* Nb₂ON₂F [Cmmm], anion: N: r²SCAN energy change on hydrolysis to give NH₃ -1.30 eV per H₂O
* Li₃MgHf₈Zr₄N₁₆ [I4/mmm], anion: N: r²SCAN energy change on hydrolysis to give NH₃ -1.66 eV per H₂O